{"formula": "pristine rhodium (111) substrate", "case": "Cl atom (in Cl4Mo; bonded to Mo, and to 2 Rh of the surface; one of 2 alike) of the adsorbed product of the step MoCl5 → MoCl4* + Cl*, 1.01 nm⁻² coverage", "xc": "PBEsol ΔSCF on r2SCAN+rVV10 geometries", "remark": "its lab check passed, but had no case like this; the product may have lower forms", "core-level Cl 2p3/2 binding energy (from the Fermi level, calibrated to one measured line) [eV]": 198.69}
{"formula": "clean (010) face of orthorhombic NiSi (Pnma, shortest axis b)", "case": "Cl atom (bonded to Mo) of intact adsorbed MoCl5, 0.89 nm⁻² coverage", "xc": "PBEsol ΔSCF on r2SCAN+rVV10 geometries", "remark": "its lab check passed, but had no case like this; the thin slab distorts; the surface is metastable, as it has a lower form; partly dissociated, with a bond stretched by over 18%; at best metastable, as a reacted form is lower; a charge-transfer final state, so the main line may lie higher", "core-level Cl 2p3/2 binding energy (from the Fermi level, calibrated to one measured line) [eV]": 197.65}
{"formula": "hydroxylated monoclinic HfO2 (-111) facet with 2.3 terminal OH and 2.3 μ-OH groups per nm²", "case": "Cl atom (in Cl3Hf; bonded to Hf, and to Hf of the surface; Cl-Hf 2.58 Å, Cl-surface Hf 2.73 Å) of the adsorbed product of the step O-H* + HfCl4 → O-HfCl3* + HCl, 0.76 nm⁻² coverage", "xc": "PBEsol ΔSCF on r2SCAN+rVV10 geometries", "remark": "its lab check passed, but had no case like this; the product may have lower forms", "core-level Cl 2p3/2 binding energy (from the vacuum level of the adsorbate-free surface, calibrated to one measured line) [eV]": 203.59}
{"formula": "Cu(100), with half a layer of Cl in fourfold hollows (c(2×2))", "case": "surface Cl atom (bonded to 4 Cu; level with the surface's top heavy atom; one of 8 alike)", "xc": "RPBE ΔSCF on r2SCAN+rVV10 geometries", "core-level Cl 2p3/2 binding energy (from the Fermi level, calibrated to one measured line) [eV]": 198.48}